Simulation summary

Zr₈C₃N₅ in Cm, neutral vacancy on the carbon sublattice (V_C) (site 3 of 3), simulation box of 48 atoms
functional: DFT (LDA)
density of states within about 0.4 eV of the Fermi level: 0.274 states/eV per atom

Ru₇Co₅ in P3m1, substitutional iron on the ruthenium site (Fe_Ru) (site 5 of 7), 14.3% Fe doping
functional: WC
remark: not the ground state
density of states within about 0.4 eV of the Fermi level: 1.200 states/eV per atom
spin polarisation near the Fermi level: -14.11 %
net spin moment of the cell: 8.816 μB
largest spin moment on one atom: 2.249 μB

CrB-type YSi in Cmcm, As substituting for Si, 1 in 16
functional: OFR2
density of states within about 0.4 eV of the Fermi level: 0.517 states/eV per atom

Y₂Sc₂BBr₅ in C2/m
functional: r2SCAN+rVV10
density of states within about 0.4 eV of the Fermi level: 0.382 states/eV per atom

Hf2Zr2Al3 in Cmmm, neutral Hf vacancy, 28-atom cell
functional: r2SCAN+SOC
density of states within about 0.4 eV of the Fermi level: 0.653 states/eV per atom

LaRh₆Ge₃As in P-6m2, substitutional lead on the germanium site (Pb_Ge), 1 in every 9 substituted
functional: rVV10
density of states within about 0.4 eV of the Fermi level: 0.417 states/eV per atom

Sc₃RhIn₃Sn₂ in P31m
functional: sX-LDA
density of states within about 0.4 eV of the Fermi level: 0.405 states/eV per atom

Sn₃S₂SeTe₃ in R3
functional: SCAN
density of states within about 0.4 eV of the Fermi level: 0.265 states/eV per atom

YHf₂Zn₆ in P6/mmm, neutral antisite zinc on the hafnium sublattice (Zn_Hf), simulation box of 27 atoms
functional: rSCAN
remark: doubtful: the average over energy may be far from the value at the Fermi level itself, and can even change the other way
density of states within about 0.4 eV of the Fermi level: 0.535 states/eV per atom

Ti₂InGa in P4/mmm, neutral vacancy on the indium sublattice (V_In), simulation box of 32 atoms
functional: hybrid DFT (HSE06)
density of states within about 0.4 eV of the Fermi level: 0.541 states/eV per atom

NbRh₃ in Pm-3m
functional: rSCAN
remark: doubtful: the average over energy may be far from the value at the Fermi level itself, and can even change the other way
density of states within about 0.4 eV of the Fermi level: 0.603 states/eV per atom

Ca2HfPt7P3 in I-4m2, neutral Pt vacancy (site 1 of 4), 26-atom cell
functional: MVS
density of states within about 0.4 eV of the Fermi level: 0.316 states/eV per atom

Y₅Si₃ in Fmmm, substitutional germanium on the silicon site (Ge_Si) (10-fold site), 1 in every 12 substituted
functional: DFT-PBEsol
density of states within about 0.4 eV of the Fermi level: 1.092 states/eV per atom

Mg₂RhIn₃ in Pmma, neutral hydrogen in an interstitial position (Hᵢ), simulation box of 24 atoms
functional: vdW-DF3-opt2
density of states within about 0.4 eV of the Fermi level: 0.318 states/eV per atom

Au₂Ga₂Sn in P6₃/mmc, substitutional aluminum on the gallium site (Al_Ga), 1 in every 12 substituted
functional: r2SCAN+SOC
density of states within about 0.4 eV of the Fermi level: 0.287 states/eV per atom

Ta₂Mo₂Si₂BC₅ in Cm, short dopant–dopant distance
functional: rSCAN
density of states within about 0.4 eV of the Fermi level: 0.459 states/eV per atom

CaPt₂In₇ in I4/mmm, neutral vacancy on the indium sublattice (V_In) (5-fold site), simulation box of 30 atoms
functional: r2SCAN+SOC
density of states within about 0.4 eV of the Fermi level: 0.387 states/eV per atom

Ca₂HfIr₃ in P6₃/mmc, neutral vacancy on the calcium sublattice (V_Ca), simulation box of 36 atoms
functional: hybrid DFT (HSE06)
density of states within about 0.4 eV of the Fermi level: 0.441 states/eV per atom

AgIn₃ in Pm-3m, substitutional tin on the indium site (Sn_In) (10-fold site), 1 in every 18 substituted
functional: DFT (r2SCAN)
density of states within about 0.4 eV of the Fermi level: 0.377 states/eV per atom

Sc2V2Ge2N in I4/mmm, Sn substituting for Ge, 1 in 10
functional: hybrid DFT (HSE06)
remark: doubtful: the cell isn't fully relaxed
density of states within about 0.4 eV of the Fermi level: 0.395 states/eV per atom

BaCaCuBiO₅ in P4mm, neutral vacancy on the calcium sublattice (V_Ca), simulation box of 36 atoms
functional: r2SCAN+rVV10
density of states within about 0.4 eV of the Fermi level: 0.164 states/eV per atom

IrPd3 in I4/mmm, neutral Ir-on-Pd antisite (site 1 of 2), 32-atom cell
functional: DFT (r2SCAN)
density of states within about 0.4 eV of the Fermi level: 1.342 states/eV per atom

LaCu2Sb2Se2O4 in Fmmm, Ni substituting for Cu, 1 in 6
functional: rVV10
remark: doubtful: it relaxed to a cell whose proportions differ from the given one's by over 8%
density of states within about 0.4 eV of the Fermi level: 0.363 states/eV per atom
spin polarisation near the Fermi level: -6.06 %
net spin moment of the cell: 0.829 μB
largest spin moment on one atom: 0.529 μB

PtAg2Cu3 in Cm, Au substituting for Pt, 1 in 9
functional: DFT-PBEsol
density of states within about 0.4 eV of the Fermi level: 0.329 states/eV per atom

NiAg₂Cu₄ in I4mm, neutral antisite copper on the nickel sublattice (Cu_Ni), simulation box of 35 atoms
functional: DFT (r2SCAN)
density of states within about 0.4 eV of the Fermi level: 0.369 states/eV per atom

Pd₂TeSe₆ in P-31m, substitutional nickel on the palladium site (Ni_Pd), 1 in every 6 substituted
functional: r2SCAN+SOC
density of states within about 0.4 eV of the Fermi level: 0.482 states/eV per atom

MgZr₆Sn in P-6m2
functional: AM05
density of states within about 0.4 eV of the Fermi level: 0.944 states/eV per atom

Sr3CaAl8 in P3m1, neutral Al vacancy (site 1 of 4), 36-atom cell
functional: DFT-PBEsol
density of states within about 0.4 eV of the Fermi level: 0.499 states/eV per atom

SrCr₂As₂ in I4/mmm, neutral vacancy on the chromium sublattice (V_Cr), simulation box of 25 atoms
functional: DFT (r2SCAN)
remark: not the ground state
density of states within about 0.4 eV of the Fermi level: 0.520 states/eV per atom
spin polarisation near the Fermi level: -5.29 %
net spin moment of the cell: 23.84 μB
largest spin moment on one atom: 2.944 μB

BaBiO₃ in P-1
functional: DFT (LDA)
density of states within about 0.4 eV of the Fermi level: 0.068 states/eV per atom

La₅Ga₂ in C2/c
functional: hybrid DFT (HSE06)
density of states within about 0.4 eV of the Fermi level: 0.895 states/eV per atom

Nb₄B₂SnAs in P-6m2, substitutional molybdenum on the niobium site (Mo_Nb) (site 1 of 2), 1 in every 16 substituted
functional: DFT-PBEsol
density of states within about 0.4 eV of the Fermi level: 0.354 states/eV per atom